Computed values

reaction Ru(hfac)* + O* → Ru(CF3C(O)CC(CF3)O)* + OH* on Ru(0001), hfac: hexafluoroacetylacetonate
functional: rev-vdW-DF2
remark: the barrier may be far too high, as the path may not begin at the reactant's lowest pose
length of the breaking C-H bond in the transition state: 1.42 angstrom
length of the forming H-O bond in the transition state: 1.30 angstrom
absolute value of the transition-state imaginary frequency, frozen slab: 1482 1/cm
net QTAIM charge on the adsorbate in the transition state: -1.59 e
ZPVE correction to the forward barrier height: -0.16 eV

elementary step cyclo[CH₂CH₂CH₂CH₂CH₂CH₂]* → cyclo[CH₂CH₂CH₂CH₂CH₂CH]* + H* on the Rh(211) surface
functional: rev-vdW-DF2
length of the breaking C-H bond in the transition state: 1.60 angstrom
absolute value of the transition-state imaginary frequency, frozen slab: 542 1/cm
net QTAIM charge on the adsorbate in the transition state: 0.00 e
ZPVE correction to the forward barrier height: -0.12 eV

the reaction CH3CC* → CH2CC* + H* on Mo(321)
functional: rev-vdW-DF2
length of the breaking C-H bond in the transition state: 1.54 angstrom
absolute value of the transition-state imaginary frequency, frozen slab: 1019 1/cm
net QTAIM charge on the adsorbate in the transition state: -1.54 e
ZPVE correction to the forward barrier height: -0.14 eV

surface reaction Ir(CH₂CHCH₂)₂_ads → Ir(CH₂CHCH₂)(CH₂CHCH)_ads + H_ads on single-crystal Ir(111)
functional: rev-vdW-DF2
remark: the barrier may be far too high, as the path may not begin at the reactant's lowest pose
length of the breaking C-H bond in the transition state: 1.50 angstrom
absolute value of the transition-state imaginary frequency, frozen slab: 687 1/cm
net QTAIM charge on the adsorbate in the transition state: -0.02 e
ZPVE correction to the forward barrier height: -0.12 eV